Formula & Symmetry & Functional & Volume-normalized absorption cross section of a small nanosphere in water (400–700 nm) [μm²/μm³] & Volume-normalized absorption cross section of a small nanosphere in water (700–1350 nm) [μm²/μm³] \\
\hline
RuPd$_2$Pt$_2$ & No. 166 & DFT (r2SCAN) & 9.6 & 1.8 \\